Computed values

optB88-vdW gives Ag3 Sc2 in I4/mmm (pressure: 7.5 GPa) an average DOS within approximately ±0.2 eV of the Fermi level of 0.690 states/eV per atom.

LDA+U predicts that rutile molybdenum dioxide in P4_2/mnm has an average DOS within approximately ±0.2 eV of the Fermi level of 0.911 states/eV per atom, a spin polarization around the Fermi energy of 31.82 % and a maximum spin magnetic moment on a single atom of 1.219 μ_B.

HSE predicts that TaB in Cmcm (-0.8% biaxial strain in the (001) plane) has an average DOS within approximately ±0.2 eV of the Fermi level of 0.183 states/eV per atom, a mean Fermi velocity ⟨v_F⟩ of 7.430 10⁵ m/s, an energy relative to the unstrained structure of 2.870 meV per atom and an average of the two in-plane principal stresses (tension taken as positive) of -5.302 GPa.

GGA-PBEsol gives Se3 Sn1 Te3 Zr2 in P3m1 (same cell size and shape as Zr2TiSe3Te3) an average DOS within approximately ±0.2 eV of the Fermi level of 0.413 states/eV per atom.

r²SCAN+SOC predicts that ordered Hf0.5Zr1.5Au in P4mm has an average DOS within approximately ±0.2 eV of the Fermi level of 0.411 states/eV per atom.

PBEsol+D3(BJ)+SOC gives In1 S1 Te1 in Cmcm (pressure: 1.5 GPa) an average DOS within approximately ±0.2 eV of the Fermi level of 0.252 states/eV per atom.

revTPSS predicts that B4 Hf1 Ta1 in P6/mmm has an average DOS within approximately ±0.2 eV of the Fermi level of 0.210 states/eV per atom.

MS1 predicts that Hf2 S2 Se4 Ta1 in P3m1 has an average DOS within approximately ±0.2 eV of the Fermi level of 0.285 states/eV per atom.

HISS+SOC predicts that Pt1 Ti1 Zr1 in I4mm has an average DOS within approximately ±0.2 eV of the Fermi level of 0.427 states/eV per atom and a mean Fermi velocity ⟨v_F⟩ of 6.344 10⁵ m/s.

HSE gives HfVNi2Ge4 in P4mm (remark: doubtful: the cells may be in different spin or electronic states, so their differences needn't come from the stated change) an average DOS within approximately ±0.2 eV of the Fermi level of 0.308 states/eV per atom.

MS0 predicts that Mg1 Rh1 Zr2 in P4mm (pressure: 1.5 GPa) has an average DOS within approximately ±0.2 eV of the Fermi level of 0.485 states/eV per atom and a mean Fermi velocity ⟨v_F⟩ of 3.987 10⁵ m/s.

r²SCAN gives B3 V2 in Cmcm (under uniaxial strain of +2% in the [100] direction) an average DOS within approximately ±0.2 eV of the Fermi level of 0.392 states/eV per atom, an energy relative to the unstrained structure of 4.686 meV per atom and a uniaxial stress (tension positive) of 8.916 GPa.